compound; case; functional; remark; result
amorphous In_2Zn_1O_x; -; DFT-r2SCAN; a learned potential made the glass; "percentage of O atoms with coordination number 3 23 %; percentage of O atoms with coordination number 4 76 %; percentage of O atoms with coordination number 5 2 %"
gaseous Si(SiH3)⁻; triplet, anion of: (silyl)silicon; ωB97X-D3(BJ); -; "zero-point vibrational energy 0.643 eV; lowest normal-mode frequency (harmonic) 415 cm⁻¹; highest ν_harm 2080 cm⁻¹"
oxygen vacancy near the a-Al2O3/a-InGa3Zn2O8 interface; 2.6 Å into the amorphous InGa3Zn2O8 from interface 1, total charge 0, reaction: the O vacancy + H2 → 2 H on its cations; r2SCAN+rVV10 + transition-state theory with a kT/h prefactor; "one path at one site in one model; not checked against measurements"; "lg(k_f/s⁻¹), ZPE-corrected, at 125 °C 0.9; lg(k_f/s⁻¹), ZPE-corrected, at 400 °C 6.1; log10 of the ZPE-corrected reverse rate constant in s⁻¹ at 125 °C -0.4; log10 of the ZPE-corrected reverse rate constant in s⁻¹ at 400 °C 5.3"
the gas-phase dissociative electron attachment e⁻ + SnMe2Br → SnMe2 + Br⁻; -; CCSD(T)//ωB97X-D3(BJ); not checked against measurements; thermochemical threshold E_th(0 K) -0.88 eV
platinum at the [1-10] tilt Σ3 (112) symmetric coincidence-site-lattice grain boundary in BCC Mo; lowest-energy site, one solute atom per 0.73 nm²; DFT-r2SCAN; -; "solute-to-nearest-Mo distance for the Pt solute 2.70 angstrom; q_Bader of the Pt solute -1.35 e; Voronoi volume of the Pt solute 16.1 Å^3"
2H-tungsten(IV) selenide; substitutional Si impurity at the Se site (Si_{Se}); G0W0 from r2SCAN + r2SCAN+rVV10 relaxation energies; "a charge may not be stable; not converged with the cell's size; not checked against measurements"; double acceptor level (-1/-2) above E_v 1.37 eV
oxygen vacancy near the a-Al2O3/a-InGaZn4O7 interface; a-InGaZn4O7 side, 1.4 Å from interface 2, local coordination 2 In + 2 Zn; TASK; "one site in one model; the glass itself may hold the carrier; not converged with the cell's size; a lower structure may be missing; the same calculation in HSE06 missed its lab check"; +2/0 trap level above the valence band edge of amorphous InGaZn4O7 1.30 eV
isolated Zn atom dissolved in borosilicate glass (B/Si = 4/15); charge q = +2, E_F − E_VBM = E_g/2, mean of the per-cell minimum-energy sites; HSE06 on r2SCAN geometries; "not checked against measurements; the glass is a bond-switching model"; solution energy relative to an isolated Zn atom 1.43 eV